First-principles data

- MgScIn5HfO12 [C2]: DFT-PBE formation energy referenced to the C2 phases of MgSc$_6$HfO$_{12}$ and MgIn$_6$HfO$_{12}$ -2.897 meV/atom